First-principles data

crystal & space group & system & functional & surface energy γ [J/m2] \\
\hline
cubic K2PtBr6 & Fm-3m & (111) surface, 5.8 Å film & r²SCAN & 0.08 \\
(110) Heusler LiAg2Sn surface & Fm-3m & slab thickness = 9.3 Å & PBEsol & 0.73 \\